Compound & Space group & System & Method & Distance from Bi to its nearest atom (in the bulk) [Å] & Löwdin charge of Bi (in the bulk) [e] \\
\hline
Au & Fm$\bar{3}$m & substitutional Bi (Au site) at the 1/2⟨110⟩ dislocation of 60° character, dislocation with b = 1/2⟨110⟩ lying along ⟨110⟩ in the (111) slip plane, defect–image distance 8.7 Å along the line & GGA-PBEsol & 2.93 & -0.36 \\